Simulation summary

| Formula | Functional | Site magnetic moment (max.) [Bohr magnetons] | Volume magnetization μ0M [T] | Unsigned degree of spin polarisation at EF [%] | E(lowest non-FM order) − E(FM) [meV per magnetic atom] |
|---|---|---|---|---|---|
| C15b CaMgNi4 | r²SCAN | 0.39 | 0.19 | 46 | 9 |